First-principles data

formula; symmetry; system; functional; result
B2 AlPd; -; +3.38% shear strain between [110] and [001]; MACE-MPA-0 (machine-learned potential); "total energy per atom referenced to zero strain 3.943 meV/atom; τ_shear 2.608 GPa"
chalcopyrite P2SiZn; -; -2% uniaxial strain along [110]; AM05; "total energy per atom referenced to zero strain 3.518 meV/atom; uniaxial normal stress (compression negative) -2.955 GPa"
orthorhombic LaInO3; Pnma; -0.75% uniaxial strain along [100]; r²SCAN; "total energy per atom referenced to zero strain 0.393 meV/atom; uniaxial normal stress (compression negative) -1.190 GPa"
Al4As4InP; R3m; +1% biaxial strain in the (0001) plane; r²SCAN; "total energy per atom referenced to zero strain 2.351 meV/atom; mean in-plane stress (negative in compression) 1.597 GPa"
ordered Ge0.125Si0.875; Pmm2; +3% uniaxial strain along [001], other dimensions held; PBEsol; "total energy per atom referenced to zero strain 8.459 meV/atom; uniaxial normal stress (compression negative) 4.407 GPa"
AlInN4Sc2; R-3m; +1% uniaxial strain along [0001]; r²SCAN; "total energy per atom referenced to zero strain 1.291 meV/atom; uniaxial normal stress (compression negative) 4.110 GPa"
NbRuTa2; P4/mmm; -2.25% biaxial strain in the (100) plane; PET-OMAD-S (machine-learned potential); "total energy per atom referenced to zero strain 16.60 meV/atom; mean in-plane stress (negative in compression) -7.660 GPa"
MgTe; R-3m; +0.5% biaxial strain in the (0001) plane; MACE-MPA-0+D3(BJ) (machine-learned potential); "total energy per atom referenced to zero strain 0.393 meV/atom; mean in-plane stress (negative in compression) 0.388 GPa"
2H-CSi; -; +4.5% shear strain between [11-20] and [1-100]; mBEEF; "total energy per atom referenced to zero strain 14.01 meV/atom; τ_shear 9.727 GPa"
GeRb2Se4Zn; I-42m; -1% biaxial strain in the (100) plane; LDA; "total energy per atom referenced to zero strain 1.254 meV/atom; mean in-plane stress (negative in compression) -0.744 GPa"
In4As2PSb; I-4; +2% biaxial strain in the (001) plane, other dimensions held; PET-MAD-S 1.6 (machine-learned potential); "total energy per atom referenced to zero strain 8.304 meV/atom; mean in-plane stress (negative in compression) 2.194 GPa"
NaCl-type CdS; -; +1% biaxial strain in the (001) plane; AM05; "total energy per atom referenced to zero strain 1.962 meV/atom; mean in-plane stress (negative in compression) 1.538 GPa"
CsKNaSb; P-3m1; -4.5% uniaxial strain along [11-20]; r²SCAN; "total energy per atom referenced to zero strain 7.080 meV/atom; uniaxial normal stress (compression negative) -1.230 GPa"
GaInSTe; Pm; +2% biaxial strain in the (001) plane; LDA; "total energy per atom referenced to zero strain 3.047 meV/atom; mean in-plane stress (negative in compression) 0.927 GPa"
Li2Nb2SSe3; P3m1; -1.5% uniaxial strain along [11-20]; PBEsol; "total energy per atom referenced to zero strain 1.901 meV/atom; uniaxial normal stress (compression negative) -2.411 GPa"
AsGa2N; P3m1; +1.5% biaxial strain in the (11-20) plane, other dimensions held; SevenNet-0 (machine-learned potential); "total energy per atom referenced to zero strain 3.115 meV/atom; mean in-plane stress (negative in compression) 1.812 GPa"